At the LAK with a full core hole on r2SCAN geometries level, an O atom (neighbours Ga at 1.85 Å (which has 4 O), Zn at 2.01 Å (3 O), In at 2.06 Å (4 O)) in low-density a-InGaZnO4 (ρ = 4.75 g/cm³) (pristine structure from quench run 2, 1 eV line broadening, absolute energy scale set by the measured peak of ZnO) (remark: such values missed their lab check; a learned potential made the glass) shows a X-ray absorption onset E_onset at the O K edge (0.25 Mb criterion) of 531.61 eV, an O K-edge XAS centroid (528–548 eV) of 538.27 eV, a photon energy of the 1st of 2 absorption maxima at the oxygen K edge of 532.8 eV and an E_peak (O K-edge XAS, 2nd of 2 peaks) of 535.2 eV.

According to r2SCAN with a full core hole, an O atom (neighbours Ga at 1.86 Å (which has 4 O), Zn at 1.99 Å (4 O), Zn at 1.99 Å (4 O), In at 2.24 Å (6 O)) in amorphous In-Ga-Zn oxide (In:Ga:Zn = 5:1:6) (defect-free, quenched sample 3, 1 eV broadening, energy scale calibrated to ZnO's measured peak) (remark: such values missed their lab check; a learned potential made the glass) has a X-ray absorption onset E_onset at the O K edge (0.25 Mb criterion) of 532.17 eV, an O K-edge XAS centroid (528–548 eV) of 538.84 eV, a photon energy of the 1st of 3 absorption maxima at the oxygen K edge of 533.7 eV, an E_peak (O K-edge XAS, 2nd of 3 peaks) of 537.5 eV and an energy position of peak 3 of 3 in the O K-edge absorption spectrum of 544.1 eV.